Computed values

According to DFT (PBEsol), Ba2HfZrO6 [Fm-3m] (-1% biaxial strain in the (001) plane) (remark: doubtful) has a harmonic mean of the directional hole effective masses of 1.162 m_0.

At the DFT (PBE) level, Y₂Sc₂AlN₅ [C2/m] shows a harmonic mean of the directional hole effective masses of 0.406 m_0.